half-Heusler NiSbZr was studied in DFT-r2SCAN, where its bulk modulus B equals 133 GPa.
Within DFT-r2SCAN, Al$_{3}$Au$_{8}$Ca$_{3}$ [#12] is found to have a bulk modulus B of 78 GPa.
TiTc [Pm-3m] was studied in DFT-r2SCAN, where its bulk modulus B equals 217 GPa.
MnMoO$_{3}$(SeO$_{3}$)·H$_{2}$O [#2] was studied in r2SCAN+U, where its bulk modulus B equals 52 GPa.
Within DFT-r2SCAN, AgAuPd$_{6}$ [#12] is found to have a bulk modulus B of 168 GPa.
Hf3Co2NiGa3 [P-62m] was studied in DFT-r2SCAN, where its bulk modulus B equals 160 GPa.
Within DFT-r2SCAN, F$_{4}$LiTl [#88] is found to have a bulk modulus B of 87 GPa.
Within DFT-r2SCAN, potassium hexafluoroaurate (KAuF$_{6}$) [#166] is found to have a bulk modulus B of 22 GPa.
Within DFT-r2SCAN, Ca5Ag2Bi [I4/mcm] is found to have a bulk modulus B of 32 GPa.
CaPbZn [#194] was studied in DFT-r2SCAN, where its bulk modulus B equals 41 GPa.
Experiment gives HgSe (F-43m) a bulk modulus of 53.8 GPa. tiemannite (mercury selenide) was studied in r2SCAN+rVV10, where its bulk modulus B equals 53 GPa.
Within r2SCAN+U, FeO$_{6}$Ru$_{3}$ [#65] is found to have a bulk modulus B of 208 GPa.